Calculated properties

gaseous MoCl(OMe), name: chloro(methoxo)molybdenum
functional: r²SCAN-D4//ωB97X-D3(BJ)
electronic energy of the triplet relative to the quintet: 0.74 eV

wurtzite AlN (P63mc), interstitial O, charge -1, spin 1/2, about Cs symmetry, nucleus: Al with 4 N at 1.77 to 1.91 Å, 1.77 Å from the atom with the most spin
functional: hybrid DFT (HSE06)
remark: this charge is never the stable one
net spin on the atom (in its Voronoi cell): -0.001 electrons
net s spin on the atom (in its PAW sphere): -0.003 electrons
net p spin on the atom (in its PAW sphere): -0.004 electrons
net d spin on the atom (in its PAW sphere): 0.006 electrons

second intermediate in the aqueous cleavage of the Si-N bond of Si(NH2)2(OH)-NHSiH3 (a cluster model of silicon nitride) by acid hydrolysis with H3O⁺, 3 further explicit waters, etchant at 1 mol/L, associative path; at this point: adduct
functional: B3LYP-D4/C-PCM
Si-N distance (bond to the leaving group): 1.746 Å

bare (100)-oriented germanium surface with asymmetric dimers in a primitive (2×2) pattern, surface Ge atom (bonded to 3 Ge, and to Hf of the adsorbate; 0.3 Å below the adsorbate-free surface's top heavy atom) beside the adsorbed product of the step HfCl4 → HfCl3* + Cl*, surface coverage 0.78 nm⁻²
functional: r²SCAN ΔSCF on r²SCAN+rVV10 geometries
remark: its lab check passed, but had no case like this; a 3p hole stands in for the 3d one; the product may have lower forms
core-level Ge 3d5/2 binding energy (from the vacuum level of the adsorbate-free surface, calibrated to one measured line): 33.50 eV
core-level Ge 3d5/2 binding-energy shift (relative to the substrate's own line): -0.30 eV
initial-state part of the Ge 3d5/2 shift (relative to the substrate's own line): -0.27 eV
final-state (screening) part of the Ge 3d5/2 shift (relative to the substrate's own line): -0.03 eV

amorphous InGaZnO4 film surface with an areal OH density of 6.9/nm², MoO2Cl2 adsorbed on a full inhibitor layer of butanethiol (bound by BuSH + OH* → C4H9S* + H2O; 5.2 per nm²), surface cell area 1.16 nm²
functional: rev-vdW-DF2//r²SCAN+rVV10
remark: not checked against measurements; one patch of a glass that a learned potential made; the slab has a lower form
molecular adsorption energy (negative if bound): -0.36 eV

amorphous phase of In-Ga-Zn-O with 3:1:1 cation stoichiometry, O atom (bonded to 2 In, 1 Ga and 1 Zn; 3.62 Å from the defect) at interstitial H (charge +1; as a hydroxyl; nearest metals In at 2.4 Å, In at 2.8 Å, Zn at 2.8 Å, In at 2.8 Å and In at 2.9 Å)
functional: DFT (r2SCAN)
remark: not checked against measurements; a learned potential made the glass; without the cell's charged background, about 0.2 eV higher per unit of positive charge; with the core hole its sign may differ
initial-state O 1s binding-energy shift (relative to its element's mean in the defect-free film): -0.20 eV
initial-state O 1s binding-energy shift (relative to the same atom without the defect): 0.22 eV

restructured pre-fluorinated rutile TiO2(110) carrying terminal and bridge-bonded F, following adsorption of 3.5 HF molecules per nm², removal of one surface atom as TiF4(g), 1.15 nm² supercell
functional: rev-vdW-DF2//r²SCAN+rVV10
remark: not checked against measurements; a rebuilt layer, which a real surface needn't reach; an upper bound; sensitive to the slab's thickness
removal energy (at the easiest site found, with any ligands taken from the surface): 1.09 eV

interstitial H at the Σ5 (210)[001] symmetric tilt grain boundary in L12 Al3Sc, one solute atom per 1.12 nm²
functional: DFT (r2SCAN)
remark: not checked against measurements
segregation energy from an interstitial site in bulk Al3Sc (negative if bound) (most stable site): -0.47 eV